Calculated properties

## Ac5U2S12 (C2/m)
r2SCAN+rVV10 results
atomic volume: 29.6 Å^3/atom